First-principles data

Ta₃Nb₂VC₃ in P3m1, Sc_{Nb} (site 1 of 2), 1 in 8 by PBEsol -> DOS within ~0.4 eV of EF 0.479 states/eV per atom